crystal, symmetry, theory, min. optical phonon freq. at Γ (imag. as negative) [cm-1]
ordered MgS0.75Te0.25, "R3m, no. 160", DFT-PBEsol, 35.86